Computed values

alpha-quartz SiO2 (P3221), As on Si's site next to Hf on Si's site, charge 0, spin 1/2, about C1 symmetry, nucleus: Si with 4 O at 1.61 to 1.62 Å, 3.11 Å from the atom with the most spin by DFT-HSE06 (remark: this charge is never the stable one; the isotropic part lacks core polarization) → weakest principal silicon-29 hyperfine coupling -13.9 MHz, median-magnitude eigenvalue of A(²⁹Si) -14.0 MHz, ²⁹Si principal hyperfine coupling constant of largest magnitude -22.4 MHz
rearranged form of bare monoclinic HfO2(001), then modified (added HCl: 8.5 per nm²), recoil ejection of HCl from the surface, kick along the outward normal to the group HCl as a whole, which has no covalent bonds to the surface and whose Cl is outermost, 1.06 nm² cell at 0 K, one trajectory after a recoil of 0.1816 eV by r2SCAN molecular dynamics → sum of the sphere-projected local magnetic moments on the HCl at 52.3 fs 0.00 μ_B, sum of the sphere-projected local magnetic moments on the HCl at 110.8 fs 0.00 μ_B